Simulation summary

Within r2SCAN-D4//ωB97X-D3(BJ), the gas-phase dissociative ionization e⁻ + Cu(nacnac)(NCMe) → Cu(NCMe)⁺ + nacnac + 2 e⁻ (NCMe: acetonitrile, nacnac: N,N'-dimethyl-2,4-pentanediiminato) (remark: not checked against measurements) is found to have a thermochemical threshold energy at 0 K of 10.17 eV.